We ran r2SCAN+U on Ba3NiO4 (#127) and found that its formation energy is -2.24 eV per atom.

When LiAuF4 (#70) is calculated with r2SCAN+U, the net magnetic moment is 0.00 μB per atom.

We ran an independent-particle absorption spectrum (r2SCAN+rVV10, shifted to G0W0's gap) on Sr2BN2Cl (Pnma) (gap: G0W0, wavelength: 589, thickness: 500) and found that its computed height of the onset of absorption above the band gap is 0.91 eV, its refractive index at 589 nm is 1.83 and its birefringence at 589 nm is 0.127.

When Mn3Pd7O20 (#10) is calculated with r2SCAN+U, the computed band gap is 0.56 eV.